Computed values

formula & system & functional & remark & Arrhenius activation energy of the reaction from the adsorbed state (250 °C) [eV] & log10 of the rate constant of the reaction from the adsorbed state in s⁻¹ (250 °C) & log10 of the reverse rate constant in s⁻¹ (250 °C) & Arrhenius activation energy of desorption of the gaseous product (250 °C) [eV] & log10 of the rate constant of desorption of the gaseous product in s⁻¹ (250 °C) & log10 of the reaction probability per collision (250 °C) \\
\hline
methylated a-SiO$_{2}$ (SiOCH model) with 2.8 Si-CH$_{3}$ and 1.4 OH per nm² & reaction O-H* + Ru(EtCp)2 → O-Ru(EtCp)* + EtCpH (Ru(EtCp)2 = bis(ethylcyclopentadienyl)ruthenium) at a full inhibitor layer of HCOOH (bound by HCOOH + OH* → CHO2* + H2O; 1.4 per nm²), less one molecule per cell,, 1.45 nm² surface unit cell, gas-phase pressure of 10 Pa & transition-state theory on optB88-vdW//r2SCAN+rVV10 & not checked against measurements; one patch of a glass that a learned potential made; the slab may have a lower form; with estimated vibrations & 2.19 & -7.9 & 7.5 & 1.35 & 6.3 & -20.1 \\